DFT results

Compound & Space group & Method & Result \\
\hline
Ba$_2$AgPuO$_6$ & C2/m & r2SCAN meta-GGA & hole mass (along b) 2.8 m_e; hole mass (at 8° from c) 3.5 m_e; hole mass (at 8° from the normal to the bc plane) 6.5 m_e \\
Al2SnCl8 & C2/c & r²SCAN+rVV10 & hole mass (at 7° from c) 2.4 m_e; hole mass (at 7° from the normal to the bc plane) 5.9 m_e; hole mass (along b) 14 m_e \\